Computed values

* Sn3ZrS6Se2 (R-3m): evGW0@r2SCAN computed smallest direct gap 1.606 eV
* Sn2CdBeSbAs3 (Cm), -2.4% equibiaxial strain in (001): hybrid DFT (HSE06) (remark: doubtful: the gap is so narrow that the bands may be crossed or inverted) computed smallest direct gap 0.410 eV